Rh$_{3}$In$_{5}$AlTe (rhodium indium aluminum telluride) in Fmm2, (010) surface plane / PBEsol / work function 4.11 eV
La-Th-Ru-Os compound La$_{3}$ThRu$_{6}$Os$_{2}$ in R$\bar{3}$m / r2SCAN / volume 19.0 Å³/atom
TlCuCd$_{2}$S$_{4}$ (thallium copper cadmium sulfide) in Pmn2$_{1}$ / r2SCAN+rVV10 / volume 23.4 Å³/atom
AgMg$_{2}$AlS$_{4}$ (silver magnesium aluminum sulfide) in I$\bar{4}$2m / r2SCAN+rVV10 / theoretical band gap 2.94 eV